Calculated properties

amorphous 2:1:2 indium-gallium-zinc oxide, Ga atom (bonded to 4 O; 3.23 Å from the defect) at an O vacancy holding two H (charge 0; as two H on metals; the missing O was bonded to 3 In and 1 Zn; nearest metals In at 2.0 Å, Zn at 2.1 Å, In at 2.2 Å, In at 2.3 Å and Zn at 3.6 Å) / r²SCAN (remark: not checked against measurements; a learned potential made the glass; with the core hole its sign may differ) / ΔEB(Ga 1s, initial state) with respect to the pristine-film Ga average: -0.04 eV / Ga 1s binding energy shift in the initial-state approximation, relative to the same atom without the defect: -0.12 eV
amorphous-phase HfAl2O5, reaction Hf-O + H2 → Hf-H + H-O of one molecule with one Hf-O bond, at one 2.11 Å bond picked as typical, with the attacked Hf bonded to 7 O, and the leaving O to 2 Al and 1 Hf at angles of 100° and 101° to the bond / r²SCAN on r²SCAN+rVV10 geometries (remark: the same calculation in r2SCAN+rVV10 missed its lab check on reaction energies; a learned potential made the glass; other bonds change too; the search is unsure in glasses with a metal; the attacked bond doesn't fully break) / reaction energy relative to the gas-phase molecule and the pristine glass (negative = exothermic): 2.36 eV
aqueous Ge-O scission with H2O2 as the etching species (no O-O cleavage, Ge(SiH3)3-OH cluster for SiGe), 3 further explicit waters, etchant at 1 mol/L, direct path with no adduct / LC-ωPBE-D3(BJ)/SMD//B3LYP-D4 (remark: this method missed its lab check) / Gibbs free energy barrier at 25 °C (largest rise from the reactants or any preceding minimum): 101.8 kJ mol⁻¹ / base-10 logarithm of the per-bond Eyring rate in s⁻¹ at 25 °C and an etchant concentration of 1 mol L⁻¹: -5.0
the reaction Si3H8* → SiH3SiH2* + SiH3* on Ru/Si-terminated CsCl-type RuSi(110) precovered with 7.2 Cl per nm², 0.97 nm² cell / harmonic transition-state theory on RPBE//rev-vdW-DF2 (remark: the surface itself rearranges; the layer rearranges into a higher form than its reference, and a lower one may exist; any barrier to entering the layer is left out; only an estimate, as no saddle converged) / common logarithm of the reaction probability per surface collision from the gas phase at 300 °C, layer blocking not included: -11.5
amorphous 1:2:1 indium-gallium-zinc oxide, Ga atom (neighbours O at 1.94, 1.94, 2.00 and 2.09 Å; nearest metal Zn at 2.90 Å; 1.97 Å from the defect) with the most spin in its sphere at an O vacancy with two H 2.4 and 2.7 Å away (charge +1; as H2; the missing O was bonded to 1 In, 1 Ga and 1 Zn; the metals nearest to the vacant site are Ga at 2.0 Å, Zn at 2.0 Å, In at 2.9 Å, Ga at 3.1 Å and Ga at 3.2 Å) / LAK on r²SCAN geometries (remark: not checked against measurements; a learned potential made the glass; the isotropic part lacks core polarization; this form is never the stable one in HSE06) / ⁶⁹Ga Fermi-contact hyperfine constant: 2074 MHz / ⁶⁹Ga hyperfine tensor eigenvalue closest to zero: 2001 MHz / ⁶⁹Ga HFC tensor principal value of intermediate magnitude: 2002 MHz / gallium-69 principal hyperfine parameter A of largest magnitude: 2219 MHz
CH2CH2I adsorbed on the Mo(110) surface precovered with 8.9 × 10^14 Cl atoms/cm², 1.12 nm² cell / RPBE//rev-vdW-DF2 (remark: the same calculation in rev-vdW-DF2 missed its lab check on clean surfaces; the layer rearranges into a higher form than its reference, and a lower one may exist) / formation energy w.r.t. CH4(g) + HI(g) + H2(g): 3.87 eV
polar orthorhombic (Pca21) Hf0.5Zr0.5O2 with Al on 6.25% of the cation sites, Ti on 3.12% of the cation sites and compensating vacancies on 1.56% of the O sites, stress-free, one quasi-random Zr15Hf14Al2TiO63 cell, uniform polarization reversal with the polar and spacer layers swapping roles / GGA-PBEsol (remark: not checked against measurements) / switching barrier Eb: 39.2 meV per formula unit / total energy change on polarization reversal with the dopant configuration frozen: 20.7 meV per formula unit / half the switched polarization along c: 43.2 μC/cm²
amorphous 1:1:2 indium-gallium-zinc oxide, O atom (bonded to 3 In and 1 Zn; 3.08 Å from the defect) at an O vacancy (charge 0; the missing O was bonded to 1 In and 2 Zn; nearest metals Zn at 1.6 Å, Zn at 1.6 Å, In at 2.1 Å, Zn at 2.8 Å and In at 3.0 Å) / r²SCAN (remark: not checked against measurements; a learned potential made the glass; with the core hole its sign may differ) / ΔEB(O 1s, initial state) with respect to the pristine-film O average: -0.27 eV / O 1s binding energy shift in the initial-state approximation, relative to the same atom without the defect: -0.03 eV
4H-carborundum, complex of aluminum replacing silicon and the carbon vacancy, 4H polytype, charge -2, Cs symmetry, local vibrational mode: the 2nd highest of 3, mostly of atoms other than the defect's Al, in a phonon gap / r²SCAN (remark: its lab check passed, but had no case like this) / harmonic frequency: 674 1/cm
reaction Ti(C6H6)2(g) + 2/3 Si3H8(g) → TiSi2(s) + C6H6(g) + 3 C2H2(g) + 8/3 H2(g) / optB88-vdW//rev-vdW-DF2 (remark: this method missed its lab check, putting depositions too far uphill) / reaction energy without zero-point or thermal corrections: 5.23 eV / reaction Gibbs energy at 200 °C with all gaseous species at partial pressures of 1 bar: 1.61 eV / reaction Gibbs energy at 300 °C with all gaseous species at partial pressures of 1 bar: 0.93 eV / reaction Gibbs energy at 400 °C with all gaseous species at partial pressures of 1 bar: 0.24 eV
Al on the Si site at the coincidence interface between tetragonal MoSi2(110) and N-terminated TiN(111), substituting on the most compressed Si site, one solute atom per 0.71 nm², matched at 4:9 surface cells, rotated by 0.1°, TiN strained by 0.9% and 0.6% / r²SCAN (remark: not checked against measurements; an idealized interface, with no sites tried inside the TiN) / segregation energy relative to a substitutional site in bulk MoSi2 (negative = favorable segregation): -0.67 eV
monoclinic Al3YN4 (Cm, No. 8), rhenium replacing yttrium, an ordered alloy / DD-RSH-CAM (remark: the carriers may be the host's own; a charge may not be stable) / maximum stable charge state: 4 e